Simulation summary

an O vacancy in amorphous In-Ga-Zn oxide (In:Ga:Zn = 1:1:4), 156-atom sample no. 6
functional: r²SCAN + transition-state theory
remark: a learned potential made the glass; not checked against measurements; corrected for the glass's own relaxation
activation energy for defect diffusion (charge +2, 100–400 °C): 1.48 eV
base-10 logarithm of the diffusivity prefactor D0 in cm²/s in the +2 charge state, 100–400 °C: -1.8

a free-standing (001) film of 6 cation layers cut from β (C2/m) Ga2O3, indexed on a 12.2 × 3.0 × 5.8 Å cell, 2×1 cell, with 1 × (3 O replaced by 2 N) on each face per 37 Å² cell
functional: r²SCAN+rVV10
remark: not checked against measurements
surface energy σ (mean of both faces, relative to the crystal and free NH3 and H2O at 0 K): 3.3 J/m^2
energy relative to the bulk β (C2/m) phase and free NH3 and H2O at 0 K: 633.1 meV per cation
oxygen-to-nitrogen exchange reaction energy of the bare film with NH3, evolving H2O, per 3 O replaced by 2 N (negative when favoured): 3.250 eV
unsigned vacuum potential jump ΔV_vac between opposite faces: 0.00 eV
Δ(E_vac − E_VBM) relative to the bare film (bulk VBM, mean of the two faces): -1.35 eV

pristine Ru(0001), reaction [CH2O3S]H* + RuO4 → [CH2O3S]ORuO2(OH)* at a full inhibitor layer of methanesulfonic acid (bound by MeSO3H → CH3SO3* + ½ H2; 5.7 per nm²), 1.57 nm² supercell
functional: optB88-vdW//r²SCAN+rVV10
remark: not checked against measurements; the adsorbed precursor is ionized, so this holds only at about one per cell
activation barrier relative to the adsorbed state: 1.44 eV

electron-impact cracking of SbF2Cl gas to SbF2⁺ + Cl + 2e⁻
functional: ωB97M-V//ωB97X-D3(BJ)
remark: not checked against measurements
thermodynamic threshold (T = 0 K): 12.26 eV

isolated neutral Ti–Zr atom pair, lowest potential curve found, separated-atom asymptote set to zero
functional: scalar-relativistic Hartree-Fock
remark: not checked against measurements
energy relative to the separated atoms at R = 1.2 Å: 51.60 eV
energy relative to the separated atoms at R = 1.3 Å: 33.80 eV
energy relative to the separated atoms at R = 1.4 Å: 22.26 eV
energy relative to the separated atoms at R = 1.5 Å: 14.78 eV
energy relative to the separated atoms at R = 1.6 Å: 9.938 eV
energy relative to the separated atoms at R = 1.8 Å: 5.215 eV

AlN, substitutional hafnium on the aluminum site, charge-state-specific ground-state geometry
functional: r²SCAN
remark: not checked against measurements
relaxation volume ΔV_rel of the +1 charge state, Fermi energy at the valence band edge: 8.0 Å³
relaxation volume at charge +1, Fermi level at the bottom of the conduction band: 14.7 Å³
∂E^f/∂ε_biax, (001) plane, tensile ε > 0, q = +1, EF = VBM: -106 meV/%
strain derivative of the defect formation energy under uniaxial tension along [100], charge state +1, Fermi level at the VBM: -38 meV/%

180° domain wall parallel to (21-30) in Al0.667Sc0.333N (wurtzite, P6_3mc), array of kinks spaced 2.5 cells apart on an IDB*, wall moves as the kinks move, one random distribution of the atoms over 216 sites
functional: r²SCAN on r²SCAN+rVV10 geometries
remark: not checked against measurements
domain-wall energy: 207 mJ/m²

a single Rh adatom on chlorinated monoclinic HfO2(-111), with 2.3 terminal Cl and 6.9 bridging Cl per nm², including any reaction with the surface
functional: PBEsol
remark: the same calculation in r2SCAN+rVV10 missed its lab check; may include a change of the surface itself; it reacts with the surface, and a lower structure may well be missing
adatom adsorption energy vs. free atom, sign chosen so that positive means bound: 4.16 eV

pseudomorphic Pt film on the bare cubic TaN(100) surface
functional: rev-vdW-DF2
remark: the same calculation in r2SCAN+rVV10 missed its lab check on wetting; includes a change of the substrate itself; a soft, vacancy-free slab, unlike the real crystal; the slab's layers can slide, which moves energies by 0.2 eV
formation energy per atom of monolayer 3 relative to the unstrained bulk metal: -0.03 eV

nitrogen ingress at the θ-CuAl2(001) surface with Al termination, initial state: most stable surface site, final state: most stable subsurface site down to 2.15 Å, moving atom: the most weakly adsorbed of 4 N per cell (5.5 nm⁻²), others remain adsorbed
functional: BEEF-vdW + harmonic transition-state theory on rescaled rev-vdW-DF2 geometries and vibrations
remark: not checked against measurements; the saddle leads to a state with a displaced host atom
log10 of the rate coefficient in 1/s at 200 °C: -5.2
log10 of the rate coefficient in 1/s at 300 °C: -2.0
log10 of the rate coefficient in 1/s at 400 °C: 0.3

lone Mn atom on a substrate-free pristine InSe single layer
functional: rev-vdW-DF2 on r²SCAN+rVV10 geometries
remark: not checked against measurements; the top is a crossing of two electronic states; may not be converged; a trap on the path costs more to leave; this method shows no barrier at that structure
energy barrier for passing through the monolayer from the landing site: -0.03 eV

one Bi atom on free-standing monolayer h-BN with a single B vacancy whose 3 rim atoms are replaced by O
functional: r²SCAN+rVV10
remark: this method missed its lab check
depth of the deepest binding site below the free-atom energy (positive if bound): 0.21 eV
transition-state energy relative to the isolated atom, for passage through the sheet: 5.95 eV
most favourable site energy per Bi atom relative to bulk Bi: 2.34 eV
saddle-point energy for Bi permeation through the sheet, relative to bulk Bi: 8.49 eV
energy relative to an adatom on the pristine sheet at its deepest site: -0.03 eV
energy at the through-sheet saddle point with respect to an adatom on the defect-free sheet: 6.12 eV

InGaZnO4 (P2/m), Li on Zn's site next to a vacancy of O, Ga and Zn ordered in rows, charge +1, on the O site with 1 Zn at 1.98 Å and 3 In at 2.15 to 2.17 Å, atom: Li with 4 O at 1.91 to 1.97 Å, part of the defect
functional: HSE06 ΔSCF on r²SCAN geometries
remark: such values missed their lab check, which had only other elements
ΔEB(Li 1s) relative to Li_Zn (q = -1): 0.60 eV

unpassivated germanium (100) in the p(2×2) tilted-dimer structure, Cl atom (in Cl3Hf; bonded to Hf; Cl-Hf 2.29 Å) of the adsorbed product of the step HfCl4 → HfCl3* + Cl*, adsorbed at an areal density of 0.78/nm²
functional: r²SCAN on r²SCAN+rVV10 geometries
remark: the product may have lower forms
atoms-in-molecules (AIM) charge on Cl in the ground state: -0.55 e

reaction [VO(O2)(OH)2]⁻ + H2O2 ⇌ [VO(O2)2(H2O)]⁻ + H2O in aqueous solution, ligand, in any protonation state: peroxide
functional: LC-ωPBE-D3(BJ)/SMD//B3LYP-D4 with no outer waters
remark: not checked against measurements, and ωB97M-V/SMD's mean absolute error on binding constants is 8.1 log units
log10 equilibrium constant (25 °C): 5.0

4H-SiC, pair made of substitutional oxygen on the carbon site and a hydrogen interstitial, 4H polytype, charge -1, C1 symmetry, local vibrational mode: the 2nd highest of 4, a bend or wag of H across its bonds to Si and Si
functional: PBEsol at r²SCAN's lattice
harm. freq.: 1287 cm⁻¹